First-principles data

| crystal | space group | system | functional | remark | result |
|---|---|---|---|---|---|
| removal of one chlorine atom from an isolated AuCl(PH₃) molecule to leave Au(PH₃) | - | - | r²SCAN-D4//ωB97X-D3(BJ) | not checked against measurements | bond dissociation energy at 0 K 4.47 eV |
| NiAl (nickel monoaluminide) | Pm3̄m | interstitial phosphorus, lowest-energy site, P referenced to PH₃ with H₂ as by-product | r²SCAN+rVV10 on rescaled r²SCAN geometries | not checked against measurements | solution energy (without zero-point energy) 4.18 eV; solution energy (with zero-point energy from r2SCAN) 4.02 eV |
| SeBr + O⁻ channel of DEA to gaseous SeOBr | - | - | CCSD(T)//ωB97X-D3(BJ) | not checked against measurements | thermochemical threshold energy at 0 K 2.43 eV |
| S substituting for Ti at the coincidence interface of C54 TiSi2(001) with Ru(0001) | - | one solute atom per 0.79 nm², matched at 1:3 surface cells, rotated by 29.9°, Ru strained by 2% and 1.4%, with a the shortest axis and c the longest | DFT (PBEsol) | the same calculation in r2SCAN missed its lab check; an idealized interface, with no sites tried inside the Ru; the conductor would break within itself first | Rice-Wang change in the work of separation per solute atom (negative if embrittling) (solute on the Ru fracture surface) -3.94 eV |
| MgO (magnesium oxide) | - | interstitial nitrogen, -1 charge state, 1 × 10²⁰ defects per cm³, excluding phonon scattering by free carriers | PBEsol (partly with r²SCAN force constants) + T-matrix and Boltzmann transport | the same calculation in r2SCAN missed its lab check on dopants that give free carriers; the defect's scattering is probably a little low; rough, as an atom is too loosely held to be harmonic | mean phonon-defect scattering rate from the force-constant change alone (2 THz) 160 ns⁻¹; mean phonon-defect scattering rate from the force-constant change alone (3 THz) 46 ns⁻¹; mean phonon-defect scattering rate from the force-constant change alone (4 THz) 94 ns⁻¹; mean phonon-defect scattering rate from the force-constant change alone (6 THz) 140 ns⁻¹; mean phonon-defect scattering rate from the force-constant change alone (8 THz) 180 ns⁻¹; mean phonon-defect scattering rate from the force-constant change alone (12 THz) 220 ns⁻¹ |
| decomposition of adsorbed CH₂CCH to adsorbed CH₂C and adsorbed CH on Al/Sc-terminated Al₃Sc(111) | - | - | rev-vdW-DF2 | not checked against measurements | reaction energy (each species adsorbed separately) 0.32 eV |
| non-crystalline HfO₂ with 6.7 surface OH groups per square nanometer | - | (cyclopentadienyl)tris(dimethylamido)hafnium adsorbed on a full inhibitor layer of benzenethiol (bound by PhSH + OH* → C6H5S* + H2O; 4.2 per nm²), 10 Pa gas pressure, 1.19 nm² cell | transition-state theory on r²SCAN+rVV10 | not checked against measurements; one patch of a glass that a learned potential made; with estimated vibrations | log10 of the equilibrium fractional coverage by the intact molecule, ignoring reactions (250 °C) -8.2 |
| transition state of the gas-phase reaction HfCp2Cl2 + SiH(NH2)3 → HfHCpCl2 + Si(NH2)3(cyclo[CHCHCHCHCH]) | - | singlet path; second reactant: a molecular model of a hydride on nitride; surface modeled: silicon nitride | ωB97X-D3(BJ) | - | Si-C distance (forming bond) 2.23 Å; Si-C Mayer bond order (forming bond) 0.51 |
| adsorbate-free Mo(110) | - | C atom (bonded to H and 2 C, and to Mo of the surface; C-C 1.45 Å, C-surface Mo 2.20 Å; one of 3 alike) of intact adsorbed aniline, areal coverage of 0.89 per square nanometer | RPBE ΔSCF on r²SCAN+rVV10 geometries | not checked against measurements | core-level C 1s binding-energy shift (relative to C bonded to H and 2 C in gaseous aniline, 1.39 and 1.40 Å from its heavy neighbours, after adding the adsorbate-free surface's work function) -1.04 eV |
| the gas-phase dissociation GeMe2(NH2)2⁺ → GeMe2(NH2) + NH2⁺ | - | - | ωB97M-V//ωB97X-D3(BJ) | not checked against measurements | dissociation energy at 0 K 6.60 eV |
| isolated system of one neutral hydrogen atom and one neutral tantalum atom | - | lowest-energy state found, zero impact parameter, as a function of c.m. collision energy | scalar-relativistic CCSD(T) | not checked against measurements | distance of closest approach (at 300 eV) 0.3661 Å; distance of closest approach (at 1000 eV) 0.2215 Å; distance of closest approach (at 3000 eV) 0.128 Å |
| gaseous Si(nBu)Cl3 | - | name: butyltrichlorosilane | binary-encounter-Bethe (BEB) theory on Hartree-Fock orbitals with an ωB97M-V threshold | not checked against measurements | peak total electron-impact ionization cross section 21.6 Å²; electron energy at the peak of the ionization cross section 74 eV |
| gaseous Te(NiPr2)2 | - | - | PBE0-D3(BJ) | - | Te-N distance (centre to ligand) 1.994 Å; intrinsic atomic orbital charge on the central Te 0.60 e; Bader charge on the central Te 0.94 e |
| the gas-phase dissociative electron attachment e⁻ + RuBr → Ru⁻ + Br | - | - | ωB97M-V//ωB97X-D3(BJ) | not checked against measurements; an atom's spin-orbit lowering may be too small | thermochemical threshold energy at 0 K 2.45 eV |
| 4H-SiC | P63mc | Ga on C's site, 4H polytype, hexagonal (h) C site, charge -1 | r2SCAN meta-GGA | - | displacement of Ga from the lattice site 0.00 Å |
| amorphous Si3N4 with 4.3 NH2 and 4.3 NH per nm² | - | reaction N-H* + MoO2Cl2 → N-MoO2Cl* + HCl at a full inhibitor layer of pivalic acid (bound by tBuCOOH + NH2* → C5H9O2* + NH3; 3.4 per nm²), 1.16 nm² cell, gas at 10 Pa | transition-state theory on optB88-vdW//r²SCAN+rVV10 | not checked against measurements; from a constrained structure, not a true saddle; its edge-sharing tetrahedra may be unusually reactive; one patch of a glass that a learned potential made; the slab has a lower form; with estimated vibrations | log10 of the rate constant of the reaction from the adsorbed state in s⁻¹ (400 °C) -13.7 |